At the SOGGA level, the cubic Ti3Ga2N (0 0 1) surface in P4_132 (10.2 Å thin film) shows a calculated electronic band gap of 0.00 eV.
At the HSE06 level, yttrium at the calcium position (YCa) in calcium metagermanate perovskite in Pnma (site fraction 1/8) shows a calculated largest gap near E_F of 3.578 eV and a calculated highest occupied to lowest unoccupied eigenvalue gap of 0.000 eV.
At the HSE06 level, a 2D slab of U2O4BrCl shows a magnetization M of 0.25 μ_B/atom.
At the AM05 level, vanadium at the aluminum position (4-fold site) in rhombohedral aluminium carbide in R-3m (site fraction 1/36) (remark: doubtful: it includes the strain energy of another functional's geometry) shows a ΔE_sub of 1.62 eV.